4H-silicon carbide, O–vacancy defect pair (O_{C}–V_{Si}), in its lowest form at each charge by DD-r2SCAN (remark: not checked against measurements) → lowest principal elastic dipole moment at charge -1 and EF = Ev (positive sign: defect expands the lattice) -5.2 eV, P2 (principal elastic dipole components ordered P1 ≤ P2 ≤ P3, positive = expansive), q = -1, EF = E_VBM 0.7 eV, elastic dipole tensor, max. principal value (q = -1, EF at VBM, > 0 for expansion) 4.2 eV
alpha-quartz silica, H–O defect pair (H_{i}–O_{i}), in its lowest form at each charge by DD-r2SCAN (remark: not checked against measurements) → lowest principal elastic dipole moment at charge +1 and EF = Ev (positive sign: defect expands the lattice) 0.4 eV, P2 (principal elastic dipole components ordered P1 ≤ P2 ≤ P3, positive = expansive), q = +1, EF = E_VBM 1.9 eV, elastic dipole tensor, max. principal value (q = +1, EF at VBM, > 0 for expansion) 4.7 eV
theta-alumina (C2/m, No. 12), Cl interstitial, in the lowest form on its migration path by PBEsol (remark: not checked against measurements) → lowest principal elastic dipole moment at charge -1 and EF = Ev (positive sign: defect expands the lattice) 3.4 eV, P2 (principal elastic dipole components ordered P1 ≤ P2 ≤ P3, positive = expansive), q = -1, EF = E_VBM 26.4 eV, elastic dipole tensor, max. principal value (q = -1, EF at VBM, > 0 for expansion) 36.3 eV
β-Ga2O3 (C2/m), Li on Ga's site next to N on O's site, in its lowest form at each charge by r2SCAN (remark: the supercell may bias an open shell's anisotropy; not checked against measurements) → lowest principal elastic dipole moment at charge +2 and EF = Ev (positive sign: defect expands the lattice) -1.8 eV, P2 (principal elastic dipole components ordered P1 ≤ P2 ≤ P3, positive = expansive), q = +2, EF = E_VBM 1.9 eV, elastic dipole tensor, max. principal value (q = +2, EF at VBM, > 0 for expansion) 10.9 eV
monoclinic hafnium oxide (P2_1/c, No. 14), N–Si defect pair (N_{O}–Si_{Hf}), in its lowest form at each charge by DD-r2SCAN (remark: not checked against measurements) → lowest principal elastic dipole moment at charge +3 and EF = Ev (positive sign: defect expands the lattice) -9.9 eV, P2 (principal elastic dipole components ordered P1 ≤ P2 ≤ P3, positive = expansive), q = +3, EF = E_VBM -0.4 eV, elastic dipole tensor, max. principal value (q = +3, EF at VBM, > 0 for expansion) 1.4 eV
wurtzite AlN (P63mc), P on N's site, in its lowest form at each charge by DD-r2SCAN (remark: not checked against measurements) → lowest principal elastic dipole moment at charge +1 and EF = Ev (positive sign: defect expands the lattice) 18.9 eV, P2 (principal elastic dipole components ordered P1 ≤ P2 ≤ P3, positive = expansive), q = +1, EF = E_VBM 19.9 eV, elastic dipole tensor, max. principal value (q = +1, EF at VBM, > 0 for expansion) 19.9 eV
monoclinic zirconia (P2_1/c, No. 14), Cl on the O site, in its lowest form at each charge by r2SCAN (remark: not checked against measurements) → lowest principal elastic dipole moment at charge +1 and EF = Ev (positive sign: defect expands the lattice) -3.7 eV, P2 (principal elastic dipole components ordered P1 ≤ P2 ≤ P3, positive = expansive), q = +1, EF = E_VBM 4.5 eV, elastic dipole tensor, max. principal value (q = +1, EF at VBM, > 0 for expansion) 21.1 eV
HZO (Pc, No. 7), N interstitial, an ordered alloy, in the lowest form on its migration path by HSE06 (remark: a rival form or path lies close; not checked against measurements) → lowest principal elastic dipole moment at charge +3 and EF = Ev (positive sign: defect expands the lattice) 6.8 eV, P2 (principal elastic dipole components ordered P1 ≤ P2 ≤ P3, positive = expansive), q = +3, EF = E_VBM 16.0 eV, elastic dipole tensor, max. principal value (q = +3, EF at VBM, > 0 for expansion) 17.9 eV